We ran HSE06+D3(BJ) on Sc<sub>4</sub>Se<sub>3</sub>SCl<sub>4</sub> (space group Fmm2) (under biaxial strain of -1% in the (001) plane) and found that its lowest zone-centre optic mode frequency (negative when imaginary) is 82.63 cm^-1. We ran HSE on L12-ordered CoPt<sub>3</sub> (under biaxial strain of -1.5% in the (001) plane) and found that its lowest zone-centre optic mode frequency (negative when imaginary) is 110.0 cm^-1.